Computed values

1. Bi$_2$Mo$_3$O$_{12}$ in #14, interstitial Mo: r2SCAN with HSE06 band edges (remark: further charges may be stable) spectral width of the emission at T = 300 K (e⁻ capture, initial q = +6) 0.55 eV
2. HfOS in #198, (210) surface, top layer O, then OS, from the bulk band edges: r2SCAN electron affinity χ 3.6 eV
3. PuTe3 in Cmcm, (010) surface, ending in 2 Te over Pu: r2SCAN+rVV10 local magnetic moment of the topmost Pu atoms 4.94 μ_B
4. ErRh3Si2 in Imma, (110) surface, ending in Si over Rh and, on the other side, ending in Rh over Er: r2SCAN mean surface excess energy per unit area 2.22 J/m2, half the trace of the mean surface stress tensor (tensile positive) 1.2 N/m